DFT results

crystal  symmetry  system  theory  result
HfCr2  P63/mmc  -  BLYP  density of electronic states g(E) within roughly 0.4 eV on either side of the Fermi level 0.892 states/eV per atom
Mg2NiCd2Zn  F222  +2% strain along [100], no Poisson relaxation  vdW-DF2  density of electronic states g(E) within roughly 0.4 eV on either side of the Fermi level 0.346 states/eV per atom; strain energy 1.868 meV per atom; σ_uniaxial (tensile > 0) 1.609 GPa